{"formula": "rhombohedral Sc3Hg4Cd", "sg": "No. 166", "xc": "r²SCAN", "interband ε2 (3 eV)": 13, "interband ε2 (5 eV)": 5.0}
{"formula": "orthorhombic Ba2AgGeSi2", "sg": "No. 69", "xc": "r²SCAN", "interband ε2 (0.5 eV)": 7.2, "interband ε2 (0.75 eV)": 11, "interband ε2 (1 eV)": 22, "interband ε2 (1.25 eV)": 12, "interband ε2 (1.5 eV)": 11, "interband ε2 (2 eV)": 14}